Calculated properties

According to DFT (PBEsol), MgGa2GeN4 (I-4, tetragonal) (remark: doubtful) has a hole mass (harmonic mean over directions) of 0.481 m_e.
At the DFT (PBEsol) level, BaSrHf2O6 (P4/mmm) shows a mean electron mass of 0.46 electron masses.